Task: estimate the r2SCAN result for intermetallic NaGa$_{2}$Al$_{2}$ [I4/mmm, no. 139].
Answer: r2SCAN electron-phonon resistivity at 300 K in the lowest-resistivity direction 6.65 μΩ-cm, ratio of the largest to the smallest principal resistivity calculated with r2SCAN 4.06, electrical resistivity due to phonon scattering at 77 K, calculated with Ziman's formula and the r2SCAN functional 1.15 μΩ-cm, temperature coefficient of resistivity (TCR) due to electron-phonon scattering at 300 K, calculated with r2SCAN 0.38 % per K, Drude momentum relaxation time at T = 300 K calculated with r²SCAN 20.3 fs and plasma energy ħω_p (r2SCAN) 5.21 eV

Q: What does r2SCAN give for intermetallic LiRh$_{3}$ [Imm2, no. 44]?
A: The formation energy per atom is -0.1 eV atom⁻¹.